Simulation summary

ordered Zr0.5Ti1.5Rh3 (P21/m); r2SCAN; zz component of the Zr electric-field-gradient tensor in its principal axis system -2.81 ×10²¹ V/m²; zirconium electric field gradient (EFG) asymmetry parameter 0.14; absolute value of eQV_zz/h at the zirconium nucleus 11.9 MHz; highest ν_NQR(Zr) 3.57 MHz